MS2 run on cubic strontium difluoride (Fm-3m), pressure: 12 GPa finished: calculated minimum vertical band gap = 8.042 eV
DFT-PBEsol run on rock-salt CsF (Fm-3m) finished: calculated minimum vertical band gap = 5.614 eV
GW (G0W0@PBEsol) run on KYS2 (R-3m) finished: calculated minimum vertical band gap = 4.470 eV
GW (G0W0@PBE) run on wurtzite aluminium nitride, pressure: 8 GPa finished: calculated minimum vertical band gap = 6.170 eV [measured: AlN (wurtzite, P63mc) at ambient pressure: band gap = 6.02 eV (298 K)]